DFT results

amorphous-phase InGaZnO4, O atom (bonded to 2 In, 1 Ga and 1 Zn; 2.50 Å from the defect) at an O vacancy holding one H (charge -1; as H on metal; the missing O was bonded to 2 In, 1 Ga and 1 Zn; nearest metals In at 2.1 Å, Ga at 2.1 Å, Zn at 2.2 Å, In at 2.3 Å and Zn at 3.3 Å) | LAK on r²SCAN geometries (remark: such values missed their lab check; a learned potential made the glass; it may ionize in a larger cell; metals trap two of the electrons, and in HSE06 such forms are almost never as stable as charge +1; the sign means little, as η is near 1) | electric quadrupole coupling constant C_Q of the O-17 nucleus: 1.42 MHz
amorphous oxide with a metal composition of In:Ga:Zn = 10:1:1, O atom (bonded to 3 In; 2.79 Å from the defect) at an O vacancy (charge +2; the missing O was bonded to 4 In; nearest metals In at 2.1 Å, In at 2.4 Å, In at 2.6 Å, In at 2.6 Å and Zn at 3.4 Å) | HSE06 on r²SCAN geometries (remark: such values missed their lab check; a learned potential made the glass) | electric quadrupole coupling constant C_Q of the O-17 nucleus: 4.64 MHz